Calculated properties

* gas-phase ligand-exchange reaction MoOCl₄ + AlH(CH₃)₂ → MoH(O)Cl₃ + Al(CH₃)₂Cl: ωB97M-V//ωB97X-D3(BJ) (remark: not checked against measurements) ΔH of reaction at 298 K -132.4 kJ mol⁻¹, Gibbs free energy of reaction at 100 °C and 1 bar -139.0 kJ mol⁻¹, Gibbs free energy of reaction at 200 °C and 1 bar -140.8 kJ mol⁻¹, Gibbs free energy of reaction at 300 °C and 1 bar -142.5 kJ mol⁻¹, Gibbs free energy of reaction at 400 °C and 1 bar -144.2 kJ mol⁻¹
* gas-phase reaction TiCl3(OtBu) → TiCl3(OH) + Me2C=CH2: ωB97M-V//PBE0-D3(BJ) (remark: not checked against measurements) enthalpy change of the reaction at 298 K 92.3 kJ mol⁻¹, Gibbs free energy of reaction at 298 K and 1 bar 37 kJ mol⁻¹, Gibbs free energy of reaction at 500 K and 1 bar -3 kJ mol⁻¹, Gibbs free energy of reaction at 700 K and 1 bar -43 kJ mol⁻¹
* gas-phase reaction Al(Me-amd)(C2H5)2 → AlH(Me-amd)(C2H5) + C2H4, Me-amd: N,N'-dimethylacetamidinate: ωB97M(2)//PBE0-D3(BJ) (remark: the same calculation in ωB97M-V missed its lab check) molar reaction enthalpy at 298 K 120.6 kJ mol⁻¹
* gas-phase reaction CoCp2 + NH3 → CoCp(NH2) + CpH: r2SCAN-D4//PBE0-D3(BJ) (remark: not checked against measurements; a ground state's spin is unsure) enthalpy change of the reaction at 298 K 158.5 kJ mol⁻¹
* formation of Ti(SiF₃)F₃ from TiF₄ and SiF₂ via gas-phase insertion: PBE0-D3(BJ)//ωB97X-D3(BJ) (remark: the same calculation in ωB97M-V missed its lab check on transition metals' reaction enthalpies) ΔH of reaction at 298 K -85.6 kJ mol⁻¹
* formation of Nb(SiH₂F)F₄ from NbF₅ and SiH₂ via gas-phase insertion: PBE0-D3(BJ)//ωB97X-D3(BJ) (remark: the same calculation in ωB97M-V missed its lab check on transition metals' reaction enthalpies) ΔH of reaction at 298 K -204.2 kJ mol⁻¹
* the gas-phase reaction RhH(CO)4 → Rh(CO)4 + H: CCSD(T)//PBE0-D3(BJ) (remark: not checked against measurements) molar reaction enthalpy at 298 K 296.3 kJ mol⁻¹
* gas-phase reaction Al(acac)(CH3)2 → Al(CH3)2 + acac, acac: acetylacetonate: PBE0-D3(BJ) (remark: not checked against measurements) molar reaction enthalpy at 298 K 557.8 kJ mol⁻¹, ΔS at 298 K and 1 bar 213 J/(mol K)
* gas-phase SiH₄ activation by Ni(CO)₃ through oxidative addition to yield NiH(SiH₃)(CO)₃: CCSD(T)//ωB97X-D3(BJ) (remark: the same calculation in ωB97M-V missed its lab check on transition metals' reaction enthalpies; a large T1 diagnostic; a species has a lower, rearranged form) ΔH of reaction at 298 K 14.0 kJ mol⁻¹
* homogeneous gas reaction PtF₆ + CH₃ → PtF₅ + CH₃F (abstraction route): PW6B95-D3(BJ)//ωB97X-D3(BJ) (remark: the same calculation in ωB97M-V missed its lab check on transition metals' reaction enthalpies; strong spin-orbit coupling is left out) ΔH of reaction at 298 K -274.5 kJ mol⁻¹
* gas-phase reaction cyclo[CH2CH2CH2CH2CH2CH2] → cyclo[CH2CH2CH2CH2CH2CH] + H: ωB97M-V//PBE0-D3(BJ) molar reaction enthalpy at 298 K 412.0 kJ mol⁻¹
* gas-phase reaction Zn(dmap)2 + H2O → Zn(OH)(dmap) + Hdmap, dmap: 1-dimethylamino-2-propoxo: CCSD(T)//PBE0-D3(BJ) (remark: not checked against measurements) enthalpy change of the reaction at 298 K 62.0 kJ mol⁻¹
* gas-phase reaction HfCp2Cl2 + NH3 → HfCpCl2(NH2) + CpH: CCSD(T)//PBE0-D3(BJ) (remark: not checked against measurements) enthalpy change of the reaction at 298 K 66.1 kJ mol⁻¹
* the gas-phase reaction BiH2(NH2) → BiH + NH3: r2SCAN-D4//PBE0-D3(BJ) (remark: not checked against measurements; spin-orbit coupling is treated only roughly) enthalpy change of the reaction at 298 K -27.2 kJ mol⁻¹
* the gas-phase reaction CH2C(NH2)NH2 → CH2CNH2 + NH2: CCSD(T)//PBE0-D3(BJ) (remark: not checked against measurements) molar reaction enthalpy at 298 K 421.1 kJ mol⁻¹
* the gas-phase reaction RhCp(CO)2 → RhCp(CO) + CO: ωB97M(2)//PBE0-D3(BJ) (remark: not checked against measurements; a ground state's spin is unsure) molar reaction enthalpy at 298 K 235.4 kJ mol⁻¹
* gas-phase ligand-exchange reaction In(CH₃)₃ + SiH(CH₃)₃ → InH(CH₃)₂ + Si(CH₃)₄: CCSD(T)//ωB97X-D3(BJ) (remark: not checked against measurements) ΔH of reaction at 298 K -20.9 kJ mol⁻¹
* gas-phase ligand-exchange reaction NbCl₅ + SiH₂Cl₂ → NbHCl₄ + SiHCl₃: CCSD(T)//ωB97X-D3(BJ) (remark: not checked against measurements) ΔH of reaction at 298 K 8.9 kJ mol⁻¹
* exchange reaction MoO₂Br₂(g) + SiH₃N(CH₃)₂(g) → MoO₂(N(CH₃)₂)Br(g) + SiH₃Br(g): PBE0-D3(BJ)//ωB97X-D3(BJ) (remark: not checked against measurements) ΔH of reaction at 298 K -27.7 kJ mol⁻¹
* gas-phase reaction RuOF3 → RuF3 + O: optB88-vdW//PBE0-D3(BJ) (remark: not checked against measurements) molar reaction enthalpy at 298 K 488.9 kJ mol⁻¹
* gas-phase reaction Mo(cyclo[CH2CHCHCHCHCHCH])(CO)2 + SiH3OH → MoH(cyclo[CH2CHCHCHCHCHCH])(OSiH3)(CO)2, second reactant: a molecular model of a lone silanol, in its smallest model; surface modeled: silica: ωB97M-V//ωB97X-D3(BJ) (remark: not checked against measurements) ΔH of reaction at 298 K -80.3 kJ mol⁻¹, Gibbs free energy of reaction at 100 °C and 1 bar -15.9 kJ mol⁻¹, Gibbs free energy of reaction at 200 °C and 1 bar 2.2 kJ mol⁻¹, Gibbs free energy of reaction at 300 °C and 1 bar 20.2 kJ mol⁻¹, Gibbs free energy of reaction at 400 °C and 1 bar 38.1 kJ mol⁻¹
* gas-phase reaction TiCl4 + cyclo[CH2SiH2CH2SiH2] → Ti(CH2SiH2CH2SiH2Cl)Cl3, second reactant: a molecular model of a carbosilane ring of two Si; surface modeled: a low-k organosilicate: PBE0-D3(BJ)//ωB97X-D3(BJ) (remark: not checked against measurements) ΔH of reaction at 298 K -44.1 kJ mol⁻¹
* gas-phase reaction AlH2(NEtMe) → AlH2(NHMe) + C2H4: PBE0-D3(BJ) (remark: not checked against measurements) enthalpy change of the reaction at 298 K 89.5 kJ mol⁻¹, reaction entropy change at 298 K, 1 bar 157 J/(mol K)
* gas-phase reaction Ni(dmap)2 → Ni(dmap)(CH3) + CH3N(CH3)CH2CHO, dmap: 1-dimethylamino-2-propoxide: optB88-vdW//PBE0-D3(BJ) (remark: not checked against measurements; a ground state's spin is unsure) molar reaction enthalpy at 298 K 269.0 kJ mol⁻¹